Calculated properties

[r2SCAN+D3(BJ)] Cs₂AgAuO₂ in Amm2, 2/2 superlattice: formation energy = -0.88 eV per atom